DFT results

| crystal | symmetry | method | remark | magnetization M [Bohr magnetons per atom] |
|---|---|---|---|---|
| Be2MgSe3 | Cc | r²SCAN | - | 0.00 |
| Al2ScB6 | P6/mmm | r²SCAN | - | 0.00 |
| Au2LaKSb2 | P-3m1 | r²SCAN | - | 0.00 |
| IrCuO4 | Cmmm | r²SCAN | - | 0.00 |
| Ag3AsS4 | I-42m | r²SCAN | - | 0.00 |
| YMg3Ru | Pnma | r²SCAN | - | 0.00 |
| PdBi7Sb24S48 | P1 | r2SCAN+rVV10 | the magnetic order is undecided | 0.01 |
| AlInCu2Se2S2 | P1 | r2SCAN+rVV10 | - | 0.00 |
| Fe4HoP2 | P42/mnm | r²SCAN | 4f moments left out | 1.47 |
| Ho2NiIn | Cmcm | r²SCAN | 4f moments left out | 0.00 |
| NbTa15Zn32O72 | P3 | r²SCAN | - | 0.00 |
| In2PtSr | Cmcm | r²SCAN | - | 0.00 |